crystal, symmetry, system, method, remark, result
MnAlB4, P6/mmm, "double counting: fixed, bands: pbesol, kelvin: 600", PBEsol+DMFT at 600 K with a fixed double counting, -, "magnetic ions' share of the states at the poorer edge of the gap by DMFT, taken as 0 if there is no gap or a wide band sets it 0.00 %; mean lasting moment of the Mn atoms by DMFT 2.86 μB"
LiBSe2, I-42d, -, the RPA on formation and cohesion (on r2SCAN's orbitals), -, cohesive energy by the RPA 3.65 eV per atom; formation energy by the RPA -0.71 eV per atom
NaGaTe2, R-3m, -, r2SCAN+rVV10, -, energy of formation -0.54 eV/atom
Hg2BeTe3, Cmc2_1, -, r2SCAN+rVV10, -, volume 29.8 Å³/atom
NiGa2, I4/mmm, -, r2SCAN+rVV10, -, density 7.48 g/cm³; energy above competing phases 32 meV/atom; cohesive energy 3.99 eV/atom; states at Fermi level 0.36 per eV per atom
anti-Ruddlesden–Popper Ca4As2O, I4/mmm, -, AFQMC on cohesion (against r2SCAN+rVV10), -, correction by AFQMC to the cohesive energy -0.38 eV per atom
Al5C3N, P6_3/mmc, -, derived from diffusion Monte Carlo on cohesion (with LDA's fixed nodes) and from the RPA on formation and cohesion (on r2SCAN's orbitals), -, shortfall of the RPA's cohesive energy 0.29 eV per atom
GaAsO4·H2O, P-1, -, r2SCAN, -, volume 9.6 Å³/atom
Ba4Cd, I4/mmm, -, r2SCAN, the magnetic order is undecided, net moment 0.00 μB/atom
Zr2MoCd, Fm-3m, -, r2SCAN, -, bulk modulus 131 GPa
K2HgGeTe4, I-42m, -, r2SCAN+rVV10, -, density 5.47 g/cm³; energy above competing phases -25 meV/atom; cohesive energy 2.72 eV/atom
Ag6NiF12, R-3, (01-12) slab, r2SCAN, -, surface energy 0.41 J/m2